Computed values

a shorted metal-ferroelectric-metal structure of Pca2_1 Hf0.5Zr0.5O2(111) with Ru(0001) as top and bottom electrodes (6 cation planes thick, ordered alloy, hcp Ru strained to fit the film, abrupt single-domain model, polarization counted from cubic fluorite, with Nb in place of all the outermost cations and 1/2 O added for each outermost cation at its top interface, polarized away from the top interface, at the interface that the polarization points toward) was studied in r2SCAN+rVV10 (remark: not checked against measurements), where its areal number density of film O to electrode Ru contacts equals 6.6 per nm², its min. contact length (film O to electrode Ru) equals 2.04 Å, its interatomic distance averaged over O(film)···Ru(electrode) contacts equals 2.09 Å, its areal number density of film Zr to electrode Ru contacts equals 17.7 per nm², its min. contact length (film Zr to electrode Ru) equals 2.93 Å and its interatomic distance averaged over Zr(film)···Ru(electrode) contacts equals 3.39 Å.